Calculated properties

formula & space group & theory & ΔE$_{f}$ [eV atom⁻¹] \\
\hline
Tm$_{3}$Rh$_{2}$Ge$_{2}$ & Pbcm & DFT (r2SCAN) & -1.04 \\
Ca$_{5}$Pb$_{2}$O$_{8}$ & Immm & hybrid DFT (HSE06) & -2.27 \\
Be$_{2}$GaPN$_{4}$ & Pnma & DFT (r2SCAN) & -1.05 \\
Cu$_{3}$GeS$_{4}$ & I-42m & DFT (r2SCAN) & -0.43 \\